Calculated properties

Crystal	System	Functional	Remark	Result
gaseous NiCl2(NHMe2)	name: dichloro(dimethylamine)nickel	G0W0@ωB97X-D3(BJ)//ωB97X-D3(BJ)	not checked against measurements	electron binding energy of occupied level 31, numbered downward from the highest with degenerate levels taken together 18.3 eV; electron binding energy of occupied level 32, numbered downward from the highest with degenerate levels taken together 22.4 eV; electron binding energy of occupied level 33, numbered downward from the highest with degenerate levels taken together 23.7 eV; electron binding energy of occupied level 34, numbered downward from the highest with degenerate levels taken together 23.9 eV; electron binding energy of occupied level 35, numbered downward from the highest with degenerate levels taken together 24.3 eV; electron binding energy of occupied level 36, numbered downward from the highest with degenerate levels taken together 30.0 eV
gaseous Rh(acac)(cod)	name: (acetylacetonato)(1,5-cyclooctadiene)rhodium	G0W0@ωB97X-D3(BJ)//ωB97X-D3(BJ)	not checked against measurements	electron binding energy of occupied level 31, numbered downward from the highest with degenerate levels taken together 19.4 eV; electron binding energy of occupied level 32, numbered downward from the highest with degenerate levels taken together 21.3 eV; electron binding energy of occupied level 33, numbered downward from the highest with degenerate levels taken together 22.2 eV; electron binding energy of occupied level 34, numbered downward from the highest with degenerate levels taken together 23.9 eV; electron binding energy of occupied level 35, numbered downward from the highest with degenerate levels taken together 24.3 eV; electron binding energy of occupied level 36, numbered downward from the highest with degenerate levels taken together 24.3 eV
gaseous Cu(acac)(thf)	name: (acetylacetonato)(tetrahydrofuran)copper	G0W0@ωB97X-D3(BJ)//ωB97X-D3(BJ)	not checked against measurements	electron binding energy of occupied level 31, numbered downward from the highest with degenerate levels taken together 24.4 eV; electron binding energy of occupied level 32, numbered downward from the highest with degenerate levels taken together 25.7 eV; electron binding energy of occupied level 33, numbered downward from the highest with degenerate levels taken together 30.5 eV; electron binding energy of occupied level 34, numbered downward from the highest with degenerate levels taken together 32.7 eV